Computed values

r2SCAN+SOC run on scandium aluminum phosphide (ScAl4P5) (I-4, #82) finished: computed smallest direct gap = 2.219 eV
TASK run on gadolinium rubidium sulfide (GdRbS2) (R-3m, #166) finished: net moment = 1.75 μB/atom
LDA run on TiHf2B6 (P6/mmm), on the lattice of ScHf2B6 finished: density of states within about 0.2 eV of the Fermi level = 0.122 states/eV per atom
r²SCAN run on lithium copper gallium selenide (LiCuGa2Se4) (I-42m, #121) finished: computed smallest direct gap = 0.892 eV
HSE run on YRu intermetallic (Pm-3m, #221) finished: energy of formation = -0.42 eV/atom
r2SCAN+SOC run on AlSi3Sr2 (P-6m2, #187) (remark: doubtful) finished: density of states within about 0.2 eV of the Fermi level = 0.422 states/eV per atom
HISS run on SrHg intermetallic (Pm-3m, #221) finished: density of states within about 0.4 eV of the Fermi level = 0.572 states/eV per atom
M06 run on Al2As2GaP (I-4m2, #119) finished: computed smallest direct gap = 2.832 eV
PET-OMAD-S (machine-learned potential) run on VNbGe4 (C2/m) finished: volume = 15.2 Å³/atom
LDA run on Mn2GaGe (Fm-3m) finished: net moment = 0.84 μB/atom
GGA-PBEsol run on Al2As2BSb (Pm, #6) (remark: doubtful) finished: mean electronic relative permittivity = 11.13, long-wavelength refractive index (mean over directions) = 3.337
TM run on RbCN (Pmmn) (remark: doubtful) finished: mean electron mass = 1.16 m_e
PET-MAD-S 1.6 (machine-learned potential) run on Na3Ba2CaP2Bi (Amm2) finished: volume = 28.7 Å³/atom
WC run on magnesium yttrium silicide (Mg2YSi2) (P4/mmm, #123) finished: volume = 19.8 Å³/atom
AK13 run on AlHNaP (P63mc, #186) finished: computed smallest direct gap = 4.237 eV
optB86b-vdW run on Ca2VO3 (C2/m) finished: net moment = 0.00 μB/atom